DFT results

* Sr2SeAt2 [P-3m1, #164]: r²SCAN+rVV10 electron effective mass 0.58 mₑ
* cobalt palladium arsenide (CoPdAs) [P4/nmm, #129]: r2SCAN meta-GGA magnitude of C_Q(As) 33.7 MHz, highest pure quadrupole resonance frequency of arsenic 16.9 MHz
* SrCuAu4Al2 [R-3m]: r2SCAN meta-GGA ħω_p (intraband, unscreened) 5.74 eV, lowest of the three principal unscreened plasma energies 2.93 eV, energy of the lowest plasmon mode 11.90 eV, −Re(ε)/Im(ε) at a wavelength of 633 nm 0.60, solar absorptivity of the opaque material 28 %, daylight transmission at 10 nm thickness 26 %
* Y2Fe3CoSi4 [P-4m2]: r2SCAN meta-GGA maximum ρλ over the transport axes 20.2 ×10⁻¹⁶ Ω m², charge-current spin polarization P_j 1 %
* MgSi2B12 [Pnma]: r2SCAN meta-GGA formation energy per atom -0.13 eV per atom
* Sc4Rh3 [R-3m]: r2SCAN meta-GGA color coordinate L* 77, redness (a*) -2, b* 15, C* value in CIELAB color space 15
* scandium cobalt silicide (ScCo3Si7) [R-3c, #167]: r2SCAN meta-GGA dip position in the reflection spectrum 450 nm, R_min at the reflectivity dip 48 %
* strontium iridium nitride (SrIrN) [P42/mmc, #131]: r2SCAN meta-GGA width of the hyperbolic region 0.61 eV, ⟨ε_2^inter⟩ (800–2500 nm) 12
* Nd3AgSiSe7 [P63, #173]: r²SCAN+rVV10 valence-band separation E_v1 − E_v2 0.00 eV
* sodium silver indium bromide (Na2AgInBr6) [R3, #146]: r²SCAN+rVV10 occupied Br 4p band center relative to the valence band maximum -1.88 eV
* lanthanum indium germanide (La2In3Ge3) [Pmmm, #47]: r2SCAN meta-GGA width of the hyperbolic region 0.00 eV, ⟨ε_2^inter⟩ (800–2500 nm) 47
* calcium nickel phosphide (Ca3Ni4P4) [Immm, #71]: r2SCAN meta-GGA Ca 3d partial density of states at the Fermi level per eV per Ca atom 0.27, Ni 3d partial density of states at the Fermi level per eV per Ni atom 0.75, P 3p partial density of states at the Fermi level per eV per P atom 0.42
* Ba2Sr2Mg3 intermetallic [R-3m, #166]: r2SCAN meta-GGA mean Bader charge on barium atoms 0.89 e, mean Bader charge on strontium atoms 1.02 e, mean Bader charge on magnesium atoms -1.27 e
* Sc4AsTe2S [P2/m]: r2SCAN meta-GGA D(E_F) with spin-orbit interaction 0.47 per eV per atom
* TiTa5Nb6 intermetallic [Immm, #71]: r2SCAN meta-GGA titanium electric field gradient (V_zz) 0.54 ×10²¹ V/m², asymmetry parameter of the electric field gradient at Ti 0.27, magnitude of C_Q(Ti) 3.25 MHz, highest pure quadrupole resonance frequency of titanium 0.692 MHz
* Cs2GeSe4 [C2/m]: r²SCAN+rVV10 electron density-of-states effective mass 2.4 mₑ, conduction-band effective DOS at 300 K 9.1e+19 cm⁻³, energy of the next conduction band above the lowest one 0.10 eV, hole effective mass 0.92 mₑ, m*_DOS,h 1.8 mₑ, VB effective density of states at 300 K 6e+19 cm⁻³